When the (010) surface plane of iron nickel boride FeNiB$_{2}$ (No. 31) (slab thickness = 20.8 Å) is calculated with DFT-PBE (remark: doubtful), the mean distance to the nearest neighbour is 1.956 Å, the distance between the film's outermost nuclei is 19.63 Å and the shortest distance between two atoms is 1.800 Å.